1. Pb2Bi2S3Po2 (P-3m1), neutral S vacancy (next to 3 Bi and 3 Pb), 36-atom cell: DSH calculated energy gap between occupied and unoccupied states 0.254 eV
2. Bi3 K1 Mg4 (P4/mmm), neutral Mg_i center, 32-atom simulation cell: PBEsol calculated energy gap between occupied and unoccupied states 0.000 eV
3. Al7 As4 Ga1 Sb4 (R3m), neutral V_As center (site 1 of 4), 48-atom simulation cell: PBEsol (remark: doubtful: the moment doesn't fit the electron count, so bands are partly filled on this k-mesh) calculated energy gap between occupied and unoccupied states 0.000 eV
4. TaNb3N4 (Amm2), Bi substituting for Nb (site 2 of 3), 1 in 9: PBEsol calculated energy gap between occupied and unoccupied states 0.000 eV